DFT results

Q: What does collision-limit rate theory on PW6B95-D3(BJ)//ωB97X-D3(BJ) give for the protonolysis reaction HfF4 + (CH3)2NNH2 → Hf(CH3N(CH3)NH)F3 + HF in the gas phase (remark: the same calculation in ωB97M-V missed its lab check on rates; no saddle was found, and the real rate may be far lower)?
A: The log10 of the upper-bound bimolecular rate constant in cm³/(molecule·s) at 100 °C (high-pressure limit) is -17.3, the log10 of the upper-bound bimolecular rate constant in cm³/(molecule·s) at 200 °C (high-pressure limit) is -15.8, the log10 of the upper-bound bimolecular rate constant in cm³/(molecule·s) at 300 °C (high-pressure limit) is -14.8 and the log10 of the upper-bound bimolecular rate constant in cm³/(molecule·s) at 400 °C (high-pressure limit) is -14.1.